HSE06 on r2SCAN geometries predicts that a Zn atom (bonded to 4 O; 3.82 Å from the defect) at an O vacancy (charge +2; the missing O was bonded to 2 In and 1 Ga; nearest metals In at 2.6 Å, In at 2.6 Å, Zn at 2.8 Å, In at 2.9 Å and Ga at 3.1 Å) in amorphous InGaZnO₄ cooled from the melt at 270 K/ps (remark: such values missed their lab check; a learned potential made the glass) has a quadrupole coupling C_Q of ⁶⁷Zn of 43.3 MHz. HSE06 on r2SCAN geometries predicts that a Zn atom (bonded to 4 O; 3.32 Å from the defect) at an O vacancy holding one H (charge -1; as H on metal; the missing O was bonded to 2 Ga and 1 Zn; nearest metals Ga at 1.9 Å, Zn at 1.9 Å, Ga at 2.4 Å, Zn at 3.2 Å and Ga at 3.3 Å) in amorphous Ga-Zn oxide (Ga:Zn = 1:1) (remark: such values missed their lab check; a learned potential made the glass; metals trap two of the electrons, and in HSE06 such forms are almost never as stable as charge +1) has a quadrupole coupling C_Q of ⁶⁷Zn of -27.6 MHz. HSE06 on r2SCAN geometries predicts that a Zn atom (bonded to 4 O; 2.17 Å from the defect) at an O vacancy (charge 0; the missing O was bonded to 1 Ga and 3 Zn; nearest metals Zn at 1.5 Å, Ga at 1.6 Å, Zn at 2.2 Å, Zn at 2.6 Å and Zn at 2.8 Å) in amorphous oxide with a metal composition of In:Ga:Zn = 1:1:4 (remark: such values missed their lab check; a learned potential made the glass; includes a lasting rearrangement of the glass) has a quadrupole coupling C_Q of ⁶⁷Zn of -25.8 MHz. r2SCAN meta-GGA predicts that a Zn atom (bonded to 3 O; to 4 O without the defect; 2.08 Å from the defect) at an O vacancy holding one H (charge +1; as H on metal; the missing O was bonded to 1 Ga and 3 Zn; nearest metals Zn at 1.7 Å, Zn at 1.9 Å, Zn at 2.1 Å, Ga at 2.7 Å and In at 3.5 Å) in amorphous oxide with a metal composition of In:Ga:Zn = 1:2:1 (remark: such values missed their lab check; a learned potential made the glass; the sign means little, as η is near 1) has a quadrupole coupling C_Q of ⁶⁷Zn of 40.2 MHz and a field-gradient asymmetry η of 0.96.